Crystal; Space group; Method; Result
SiO2; R-3; DFT (r2SCAN); stiffness coefficient c15 7.1 GPa
Sc3PtAl3Si2; P-62m; DFT (r2SCAN); "interband contribution to ε2 at 0.5 eV 24; interband contribution to ε2 at 0.75 eV 15; interband contribution to ε2 at 1 eV 18; interband contribution to ε2 at 1.25 eV 23; interband contribution to ε2 at 1.5 eV 20; interband contribution to ε2 at 2 eV 21"
Tl4Si5O12; C2/c; r2SCAN shifted to the HSE06 gap; "energy at which direct absorption first reaches 1 per micrometre 4.25 eV; computed offset of the absorption onset above the band gap 0.12 eV; energy at which direct absorption first reaches 10 per micrometre 4.53 eV; direct absorption coefficient at 589 nm 0.00 per μm; ideal solar cell efficiency for a 0.5 μm thick absorber with direct absorption only 0.0 %"
SnGe2Br6; P-3m1; r2SCAN+rVV10; "electric field gradient Vzz at Sn 0.012 ×10²¹ V/m²; Sn quadrupolar asymmetry parameter ηQ 0.00; electric field gradient Vzz at Ge 0.88 ×10²¹ V/m²; Ge quadrupolar asymmetry parameter ηQ 0.00; absolute value of eQV_zz/h at the germanium nucleus 4.19 MHz; highest Ge NQR frequency 0.698 MHz"
Rb3CaSn2Br9; P-3m1; r2SCAN+rVV10; "electron effective mass in the ab plane 0.43 mₑ; electron effective mass along c 0.68 mₑ"
LaCoAl2; Cmcm; DFT (r2SCAN); g(EF) 0.43 per eV per atom
Nb2VFe; P4/mmm; DFT (r2SCAN); "⟨q_Bader⟩(Nb) 0.33 e; ⟨q_Bader⟩(V) 0.24 e; ⟨q_Bader⟩(Fe) -0.89 e"
Ba2MgAsP; Cmc21; r2SCAN with spin–orbit coupling; "energy separation of the spin-split valence bands 0.00 meV; VB spin-splitting coefficient α 0.24 eV Å; spin splitting of the conduction band 0.00 meV"
Sr3Rh4As4; Pmmm; DFT (r2SCAN); "interband contribution to ε2 at 0.5 eV 52; interband contribution to ε2 at 0.75 eV 34; interband contribution to ε2 at 1 eV 28; interband contribution to ε2 at 1.25 eV 21; interband contribution to ε2 at 1.5 eV 19; interband contribution to ε2 at 2 eV 15"
Nd2Fe2Si2C; C2/m; DFT (r2SCAN); "electric field gradient Vzz at Fe -2.85 ×10²¹ V/m²; Fe quadrupolar asymmetry parameter ηQ 0.46; electric field gradient Vzz at Si 4.30 ×10²¹ V/m²; Si quadrupolar asymmetry parameter ηQ 0.61; electric field gradient Vzz at C -2.74 ×10²¹ V/m²; C quadrupolar asymmetry parameter ηQ 0.33"
CuAuS4; P21/m; hybrid DFT (HSE06); "computed minimum vertical gap between the valence and conduction bands 1.73 eV; computed electronic band gap Eg with SOC included 1.23 eV; computed direct band gap with SOC 1.77 eV"
LaPt4Sn2; I4/mcm; DFT (r2SCAN); absorptive part ε2 of the interband dielectric function averaged from 800 to 2500 nm 24
EuPdZn; Pnma; DFT (r2SCAN); "⟨q_Bader⟩(Eu) 1.26 e; ⟨q_Bader⟩(Pd) -1.15 e; ⟨q_Bader⟩(Zn) -0.11 e"
Mo3Mn8Ir; P3m1; DFT (r2SCAN); computed band gap 0.0 eV
Pd4Pt2Au; C2/m; DFT (r2SCAN); g(EF) 1.45 per eV per atom
CaCoRhGe2; I-4m2; hybrid DFT (HSE06); maximum magnitude of the atomic-sphere moment μ(Co) 1.63 Bohr magnetons
Y4CoPt3; Pmm2; DFT (r2SCAN); "PDOS(EF) of yttrium 4d orbitals per eV per atom of Y 0.81; PDOS(EF) of platinum 5d orbitals per eV per atom of Pt 0.13; PDOS(EF) of cobalt 3d orbitals per eV per atom of Co 0.64"
Y4Ga2Ge5; P2/m; DFT (r2SCAN); "modulus of rigidity (G) 58.4 GPa; Young's modulus (Y) 142 GPa; Poisson's ratio ν 0.21; mass density 6.10 g/cm3; bulk modulus (K) 82.9 GPa; universal anisotropy index A^U 0.05"
La2GeS; R-3m; r2SCAN+rVV10; "interband contribution to ε2 at 3 eV 7.3; interband contribution to ε2 at 5 eV 7.2"
Sc3Al; P63/mmc; DFT (r2SCAN); "hyperbolic bandwidth 0.00 eV; absorptive part ε2 of the interband dielectric function averaged from 800 to 2500 nm 29"
Ti12Sn3Sb; Pmmm; DFT (r2SCAN); g(EF) 0.79 per eV per atom
Hf6N; P-31m; DFT (r2SCAN); "CIELAB lightness L* 78; redness (a*) -3; CIE b* 0.00; chroma (C*ab) 3"
K4Au2SbAs; Amm2; r2SCAN+rVV10; "electric field gradient Vzz at Sb -15.1 ×10²¹ V/m²; Sb quadrupolar asymmetry parameter ηQ 0.13; absolute value of eQV_zz/h at the antimony nucleus 198 MHz; highest Sb NQR frequency 59.2 MHz; electric field gradient Vzz at As -9.76 ×10²¹ V/m²; As quadrupolar asymmetry parameter ηQ 0.23"
V5CAs3; P63/mcm; DFT (r2SCAN); "electric field gradient Vzz at C -0.06 ×10²¹ V/m²; C quadrupolar asymmetry parameter ηQ 0.00; electric field gradient Vzz at As 12.5 ×10²¹ V/m²; As quadrupolar asymmetry parameter ηQ 0.64; absolute value of eQV_zz/h at the arsenic nucleus 93.8 MHz; highest As NQR frequency 50.0 MHz"
BaLa2RuO7; P21/c; DFT (r2SCAN); enthalpy of formation -2.7 eV/atom
LaPtAgSn2; P4/nmm; DFT (r2SCAN); "reflectivity for light of wavelength 450 nm 45 %; reflectivity for light of wavelength 550 nm 49 %; reflectivity for light of wavelength 633 nm 48 %; reflectivity for light of wavelength 650 nm 48 %"
Pb2Mn2CrO9; P-1; r2SCAN+U; "stiffness coefficient c24 -4.7 GPa; stiffness coefficient c25 -2.6 GPa; stiffness coefficient c26 0.1 GPa; stiffness coefficient c34 -1.3 GPa; stiffness coefficient c35 -2.8 GPa; stiffness coefficient c36 -2.3 GPa"
Na4Al3Ge3O12Br; P-43n; hybrid DFT (HSE06); "computed minimum vertical gap between the valence and conduction bands 5.47 eV; computed electronic band gap Eg with SOC included 5.33 eV; computed direct band gap with SOC 5.33 eV"
Y3RhIr2ZnSn2; Amm2; DFT (r2SCAN); "reflectivity for light of wavelength 450 nm 50 %; reflectivity for light of wavelength 550 nm 45 %; reflectivity for light of wavelength 633 nm 47 %; reflectivity for light of wavelength 650 nm 48 %"
Ag2AlCr2S6; C2/m; DFT (r2SCAN); "ωp 0.25 eV; r.m.s. Fermi speed 1.03 ×10⁵ m/s; resistivity–mean free path product (ρλ) 938 ×10⁻¹⁶ Ω m²; lowest free-carrier plasma energy 0.12 eV; maximum Drude plasma frequency 0.35 eV; ρλ product along the best axis 525 ×10⁻¹⁶ Ω m²"
Ba3TeO6; Fm-3m; DFT (r2SCAN); "⟨q_Bader⟩(Ba) 1.60 e; ⟨q_Bader⟩(Te) 3.41 e; ⟨q_Bader⟩(O) -1.37 e"
Ba3Ga(BO3)3; R-3; DFT (r2SCAN); "dNN(B–O) 1.37 Å; dNN(Ga–O) 1.99 Å; dNN(Ba–O) 2.70 Å"